## L12 Ni3Ge, lattice fixed to that of Ni3Si
WC results
total magnetic moment per atom: 0.00 μ_B/atom

## TiNiSn in F-43m, on the lattice of HfNiSn
GGA-PBEsol results
total magnetic moment per atom: 0.00 μ_B/atom

## RuGe2 in I4/mmm
GGA-PBEsol results
total magnetic moment per atom: 0.08 μ_B/atom

## CoAl in No. 221, lattice fixed to that of RuAl
rev-vdW-DF2 results
total magnetic moment per atom: 0.00 μ_B/atom